HSE06 on r2SCAN geometries run on amorphous In-Ga-Zn oxide (In:Ga:Zn = 1:4:1), H atom (neighbours Ga at 1.62 Å (which has 3 O), Ga at 1.81 Å (4 O); nearest O at 2.55 and 2.64 Å; H at 2.25 Å) at an O vacancy holding two H (charge +1; as two H on metals; the missing O was bonded to 3 Ga and 1 Zn; nearest metals Ga at 1.8 Å, Ga at 2.0 Å, Ga at 2.4 Å, Zn at 2.5 Å and Ga at 3.5 Å) (remark: a learned potential made the glass; the structure isn't a minimum in HSE06; this form is never the stable one in HSE06) finished: isotropic ¹H hyperfine coupling = 25.9 MHz, principal ¹H hyperfine value (smallest in size) = 21.1 MHz, principal ¹H hyperfine value (middle in size) = 22.0 MHz, principal ¹H hyperfine value (largest in size) = 34.6 MHz